- a Ga vacancy near the interface of SiO2 on the polar faces of Al0.25Ga0.75N, 5.8 Å into the Al0.25Ga0.75N from interface 1, the metal face, (0001), of Al0.25Ga0.75N against SiO2, at a site bonded to 4 N: HISS (remark: one site in one model; not converged with the cell's size; an unsure charge correction; the same calculation in HSE06 missed its lab check) effective correlation energy U_eff at charge state -1 0.47 eV, effective correlation energy U_eff at charge state -2 0.37 eV
- C at an interstitial site near the interface between (1-100)-oriented 4H-SiC and its SiO2 overlayer, 0.6 Å past interface 2 into the amorphous SiO2, for q = +2 bound to 1 O + 1 Si, for q = -2 bound to 3 Si: HISS (remark: one site in one model; includes a wider rearrangement of the stack; its rebonding leaves an atom further out short of a bond; the defect moves or rebonds away from this site; the same calculation in HSE06 missed its lab check) effective correlation energy U_eff at charge state -1 0.75 eV